Calculated properties

With PW6B95-D3(BJ)//ωB97X-D3(BJ), we obtain for the reactant complex of the gas-phase reaction CoCp(CO) + Si(OOH)(OSiH3)3 → CoH(OOSi(OSiH3)3)Cp(CO) (triplet; second reactant: a molecular model of a hydroperoxide; surface modeled: silica) (remark: not checked against measurements) an enthalpy at 298 K relative to the separated reactants of -48.4 kJ/mol.

Calculations on In-on-Hf substitutional defect near the amorphous HfO<sub>2</sub>/amorphous InGa<sub>3</sub>Zn<sub>2</sub>O<sub>8</sub> heterointerface (6-coordinated site (all O) in amorphous HfO<sub>2</sub>, 1.4 Å away from interface 2) with TASK (remark: one site in one model; shallow levels aren't counted) yield a stable charge with the Fermi level at the VBM of amorphous InGa3Zn2O8 of 1 e and a stable charge with the Fermi level at the CBM of amorphous InGa3Zn2O8 of -1 e.

Calculations on the reaction CH<sub>2</sub>CHCH(CH<sub>2</sub>)O* + O* → CH<sub>2</sub>CCH(CH<sub>2</sub>)O* + OH* on the Ir(100) surface with rev-vdW-DF2 (remark: this method missed its lab check) yield an activation barrier from the separately adsorbed reactants of 1.15 eV.

Calculations on the first-order saddle point on the gas-phase protolysis pathway from Ga(C<sub>2</sub>H<sub>5</sub>)F<sub>2</sub> + HF to GaF<sub>3</sub> + C<sub>2</sub>H<sub>6</sub> (singlet PES) with ωB97X-D3(BJ) yield a magnitude of the imaginary frequency of 1155 cm-1, a Ga-H distance (additional bond between the two reactants) of 1.83 Å, a Ga-H Mayer bond order (additional bond between the two reactants) of 0.12 and a total Hirshfeld charge on the first reactant's atoms of 0.07 e.

With r²SCAN molecular dynamics, we obtain for the recoil ejection of F from the surface of AlN(0001), with three F for every four top Al atoms (kick along the outward normal to the F atom, which has 1 F-Al bond to the surface and is outermost, 1.00 nm² cell at 0 K, one trajectory after a recoil of 8.022 eV) (remark: the fragment may still share charge with the slab where its flight was stopped) a rise of the F (at 6.18 fs) of 0.54 Å, a rise of the F (at 13.32 fs) of 1.07 Å, a rise of the F (at 20.29 fs) of 1.51 Å, a rise of the F (at 30.09 fs) of 2.04 Å and a rise of the F (at 41.41 fs) of 2.58 Å.

With RPBE, we obtain for Mo substituting for Si at the (211) twin boundary in C11b WSi2 (one solute atom per 0.85 nm²) (remark: not checked against measurements) a Rice-Wang change in the work of separation per solute atom (negative if embrittling) (solute left where the cleavage finds it) of 0.51 eV.

With r2SCAN meta-GGA, we obtain for a Zn atom (bonded to 5 O; 4.00 Å from the defect) at an O vacancy (charge 0; the missing O was bonded to 2 Ga and 2 Zn; nearest metals Ga at 1.3 Å, Zn at 1.8 Å, Zn at 2.0 Å, Ga at 2.4 Å and Ga at 3.2 Å) in a-In–Ga–Zn–O with cation ratio In:Ga:Zn = 1:2:1 (remark: such values missed their lab check; a learned potential made the glass; includes a lasting rearrangement of the glass) a quadrupole coupling C_Q of ⁶⁷Zn of 7.9 MHz and a field-gradient asymmetry η of 0.79.

With r²SCAN with semicore states, we obtain for an O atom (bonded to 2 In and 2 Zn at 1.88 to 2.35 Å) in a-In–Ga–Zn–O with cation ratio In:Ga:Zn = 2:1:3 (quenched sample no. 4, free of defects) (remark: such values missed their lab check; a learned potential made the glass) a quadrupole coupling C_Q of ¹⁷O of 2.38 MHz.

With r²SCAN on r²SCAN+rVV10 geometries, we obtain for a surface O atom (bonded to H and Ta, and to Ti of the adsorbate; donating an H bond to O; 1.2 Å below the adsorbate-free surface's top heavy atom) beside the adsorbed product of the step O-H* + TiCl4 → O-TiCl3* + HCl on a-Ta<sub>2</sub>O<sub>5</sub> with OH coverage of 4.7 nm⁻² (0.79 nm⁻² coverage) (remark: one small patch, and a learned potential made the glass; the surface is metastable, as it has a lower form; the product may have lower forms) a Bader charge of O (ground state) of -1.29 e and a Bader charge of O (with the core hole, counting its charge) of -0.83 e.

With r²SCAN molecular dynamics, we obtain for the recoil ejection of O from the surface of bare bixbyite In2O3(111) (θ = 50° from the outward normal, φ random over open azimuths, highest atom O with 3 O-In surface bonds, E<sub>R</sub> = 7.885 eV, 1.78 nm² cell, T = 0 K, one trajectory) a magnetic moment within the O's atomic spheres (at 8.68 fs) of 0.00 μB, a magnetic moment within the O's atomic spheres (at 19.33 fs) of 0.76 μB, a magnetic moment within the O's atomic spheres (at 32.54 fs) of 1.10 μB and a magnetic moment within the O's atomic spheres (at 52.5 fs) of 1.37 μB.

With r2SCAN meta-GGA, we obtain for wz-AlN:Sr,Zr with 25% Sr and 25% Zr as percentages of all cation sites (0 GPa, one Al<sub>24</sub>Sr<sub>12</sub>Zr<sub>12</sub>N<sub>48</sub> quasirandom supercell, lowest of the unconstrained ferroelectric switching paths found, 48 formula units) (remark: not checked against measurements; the path passes a structure below both polar states) a switching barrier of 12.9 meV per formula unit.

With CCSD(T)//ωB97X-D3(BJ), we obtain for the gas-phase ion-pair formation e⁻ + In(NHMe)3 → In(NHMe)2⁻ + NHMe⁺ (rearranged) + e⁻ (remark: not checked against measurements) a thermochemical threshold energy at 0 K of 6.75 eV.

With PBEsol on HSE06 geometries, we obtain for a Si<sub>N</sub>-Ti<sub>Si</sub> pair in β-Si<sub>3</sub>N<sub>4</sub> [P6<sub>3</sub>/m, hexagonal] (charge +2, spin 3/2, on the N site with 3 Si at a mean 1.74 Å, about Cs symmetry, nucleus: Ti with 5 N at 2.34 to 2.75 Å and 3 Si at 2.56 to 2.66 Å, part of the defect and with the most spin) (remark: the ground state is unsure) a net spin on the atom (in its Voronoi cell) of 2.062 electrons.

Calculations on a single adatom of Zr at a step of type A (square microfacet) on Ni(111) with RPBE yield an energy at the step's foot relative to the terrace of -0.971 eV.

With HSE06 hybrid DFT, we obtain for a missing In atom near the interface of Al<sub>2</sub>O<sub>3</sub> on In<sub>0.5</sub>Ga<sub>0.5</sub>As(001) terminated by cations (9.3 Å into the In0.5Ga0.5As from interface 2, the lower cation-terminated (001) face of In0.5Ga0.5As against Al2O3, at a site bonded to 4 As) (remark: one site in one model; the defect moves or rebonds away from this site; this method missed its lab check) an effective correlation energy U (charge +2) of -0.60 eV.

With PBEsol ΔSCF on r²SCAN+rVV10 geometries, we obtain for an O atom (bonded to H and P; one of 2 alike) of intact adsorbed BuPO3H2 on bare Ru(0001) (coverage 0.63 per nm²) (remark: its lab check passed, but had no case like this) a core-level O 1s binding energy (from the Fermi level, calibrated to one measured line) of 532.84 eV.

With TASK on r²SCAN geometries, we obtain for Ge (Fd-3m) with Cd on 3.12% of the Ge sites (1.4×10²¹ cm⁻³) (periodic array of neutral dopants, at the undoped r2SCAN lattice, no spin-orbit coupling, conduction band edge taken at L) (remark: the same calculation in HSE06 missed its lab check; the band edge that is followed isn't the host's outermost in this method) a calculated change in the band gap on doping (between the host-like band edges) of -0.312 eV.

With ωB97M-V/SMD//B3LYP-D4 with 12 explicit outer waters, we obtain for the aqueous species Bi(C<sub>2</sub>H<sub>8</sub>N<sub>2</sub>)(OH)(H<sub>2</sub>O)<sub>4</sub>²⁺ (pentagonal bipyramidal, singlet, ligand bound by 2 amine N; ligand, in any protonation state: ethylenediamine) a total intrinsic atomic orbital charge on the outer waters of 0.27 e.

Calculations on a B<sub>Si</sub>-Ga<sub>Si</sub> pair in 4H-SiC (4H polytype, charge -1, spin 1/2, on the hexagonal site of Si and the hexagonal site of Si, about C1 symmetry, nucleus: C with 4 Si at 1.88 to 1.89 Å, 2.96 Å from the atom with the most spin) with HSE06 hybrid DFT yield a principal ¹³C hyperfine value (smallest in size) of 1.49 MHz, a principal ¹³C hyperfine value (middle in size) of 1.71 MHz, a principal ¹³C hyperfine value (largest in size) of 22.2 MHz and a core-polarization part of the isotropic ¹³C hyperfine coupling of -7.69 MHz.

With HSE06 on r²SCAN geometries, we obtain for a Ga atom (bonded to 4 O; 3.29 Å from the defect) at an O vacancy holding two H (charge 0; as two H on metals; the missing O was bonded to 2 Ga and 1 Zn; nearest metals Ga at 1.7 Å, Ga at 2.9 Å, Ga at 3.1 Å, Zn at 3.6 Å and Ga at 3.7 Å) in amorphous Ga-Zn oxide (Ga:Zn = 1:1) (remark: such values missed their lab check; a learned potential made the glass; includes a lasting rearrangement of the glass) a quadrupole coupling C_Q of ⁷¹Ga of 13.6 MHz.

Calculations on an O atom (bonded to 3 In and 1 Zn; 3.29 Å from the defect) at interstitial H (charge -1; as a hydroxyl; nearest metals Zn at 2.4 Å, In at 2.5 Å, Zn at 2.7 Å, In at 2.9 Å and In at 3.0 Å) in amorphous In-Ga-Zn oxide (In:Ga:Zn = 2:1:2) with r2SCAN meta-GGA (remark: not checked against measurements; a learned potential made the glass; it may ionize in a larger cell; metals trap two of the electrons, and in HSE06 such forms are almost never as stable as charge +1; without the cell's charged background, about 0.2 eV higher per unit of positive charge; with the core hole its sign may differ) yield an initial-state O 1s binding-energy shift (relative to its element's mean in the defect-free film) of -0.10 eV and an initial-state O 1s binding-energy shift (relative to the same atom without the defect) of -0.11 eV.

With transition-state theory on r²SCAN+rVV10, we obtain for a lone Co ad-atom on Au(100) (remark: this method missed its lab check on barriers; the prefactor is assumed, and may be tenfold off) a rate per path of exchange with a surface atom (25 °C) of 2.5e+08 s⁻¹, a rate per path of exchange with a surface atom (100 °C) of 1.8e+09 s⁻¹, a rate per path of exchange with a surface atom (250 °C) of 1.7e+10 s⁻¹ and a rate per path of exchange with a surface atom (400 °C) of 6e+10 s⁻¹.

Calculations on N substituting for O, with H added, near the a-SiO<sub>2</sub>/a-InGaZnO<sub>4</sub> interface (a-InGaZnO<sub>4</sub> side of interface 1, d = 3.0 Å) with HSE06 hybrid DFT (remark: one site in one model; the glass itself may hold the carrier; the passivant doesn't stay bonded at the defect; includes a wider rearrangement of the stack; an unsure charge correction; this method missed its lab check) yield a transition level above valence band of amorphous InGaZnO4 (+6/0) of 2.26 eV.

Calculations on a cluster of 6 Re atoms on the clean rutile TiO<sub>2</sub>(110) surface (lowest-energy geometry found, no chemical reaction with the support) with rev-vdW-DF2 (remark: the same calculation in r2SCAN+rVV10 missed its lab check; a cluster changed between flat and heaped in this method; depends on the slab's thickness) yield an energy per atom relative to the bulk metal of 2.49 eV, a binding energy per atom against free atoms (positive if bound) of 5.59 eV and an energy to split into adsorbed clusters of 3 and 3 atoms of 3.65 eV.

With PBEsol ΔSCF on r²SCAN+rVV10 geometries, we obtain for a C atom (bonded to 2 H, C and Ga; one of 3 alike) of intact adsorbed GaEt3 on clean MgO(100) (0.71 nm⁻² coverage) (remark: its lab check passed, but had no case like this) a core-level C 1s binding energy (from the vacuum level of the adsorbate-free surface, calibrated to one measured line) of 288.11 eV.

With PBEsol on HSE06 geometries, we obtain for a Sc<sub>Hf</sub>-Cu<sub>i</sub> pair in monoclinic HfO<sub>2</sub> (charge +1, spin 1/2, about C1 symmetry, nucleus: Hf with 7 O at 2.05 to 2.22 Å and 1 Cu at 2.59 Å, 2.59 Å from the atom with the most spin) (remark: hardly checked against measurements for such a metal; the isotropic part lacks core polarization) an isotropic ¹⁷⁷Hf hyperfine coupling a of -5.18 MHz and an axial ¹⁷⁷Hf hyperfine coupling b (A∥ = a + 2b) of -0.23 MHz.

Calculations on a surface Y atom (bonded to 6 O, and to Cl of the adsorbate; 0.9 Å below the adsorbate-free surface's top heavy atom) beside reacted MoO2Cl2 (split into ClMoO2 (on O and Y) and Cl (on Y)) on hydroxyl-terminated bixbyite Y<sub>2</sub>O<sub>3</sub>(111) with 3.1 bridging OH groups per square nanometer (0.52 nm⁻² coverage) with HSE06 ΔSCF on r²SCAN+rVV10 geometries (remark: its lab check passed, but had no case like this; its calibration, in a metal, may not carry over; other products may be lower; less sure for a transition metal in a compound) yield a core-level Y 3d5/2 binding energy (from the vacuum level of the adsorbate-free surface, calibrated to one measured line) of 160.58 eV.

Calculations on hydrogen interstitial (H_i) in a-In-Ga-Zn-O with In:Ga:Zn = 3:1:1 (Δμ = 0 relative to ½H<sub>2</sub>, E<sub>F</sub> = CBM, sample 6 with 168 atoms) with r2SCAN meta-GGA (remark: a learned potential made the glass; the activation energy is too high, to judge by measurements) yield a lowest formation energy plus long-range migration barrier (charge +1) of -0.05 eV.

With DFT (PBEsol), we obtain for Mg at the coincidence interface of Mo(110) with bcc Ta(110) (one solute atom per 0.63 nm², matched at 9:8 surface cells, rotated by 19.5°, Ta strained by 1.1% and 1.1%) (remark: not checked against measurements; an idealized interface, with no sites tried inside the Ta; an atom of the conductor has entered the other material) a segregation energy from a substitutional site in bulk Mo (negative if bound) (most stable site) of 0.14 eV.

With DFT (PBEsol), we obtain for ruthenium diffusion along the Σ=5 (001) twist boundary of face-centred cubic Rh (remark: the same calculation in r2SCAN missed its lab check) an energy of the substitutional Ru above the most stable state of Ru there of 0.00 eV, an energy of the pair of substitutional Ru and a vacancy on Rh sites above the most stable state of Ru there of 1.49 eV and an energy of the Ru interstitial or interstitialcy above the most stable state of Ru there of 1.81 eV.

With rev-vdW-DF2, we obtain for the reaction Al(CH3CH(CH2)CH3)3* → Al(CH3CH(CH2)CH3)2* + CH3CH(CH2)CH3* on Al-terminated RuAl(100) precovered with 6.2 CO per nm² (periodic surface cell of 1.61 square nanometres) (remark: this method missed its lab check on clean surfaces' barriers; the barrier may be far too high, as the path may not begin at the reactant's lowest pose; the layer rearranges into a higher form than its reference, and a lower one may exist; the clean surface was searched harder than the layer; only an estimate, as no saddle converged; it binds differently on the clean surface) an energy of the transition state less that on the clean surface, both relative to the gas of 0.51 eV.

With RPBE//r²SCAN+rVV10, we obtain for the etch step (*O)2SiF2 + HF(g) → (*O)SiF3 + *OH (HF breaking the Si-O back bond, with a neighbouring group of the surface as the proton's relay; once the site has reacted with 1 HF) on α-quartz SiO2(10-10) with 7.6 vicinal silanols per nm² (1.31 nm² cell) (remark: r2SCAN+rVV10 missed its lab check on barriers) an activation barrier (from the adsorbed state) of 1.62 eV, a transition-state energy (relative to the separated reactants) of 1.17 eV and a reverse barrier of 1.39 eV.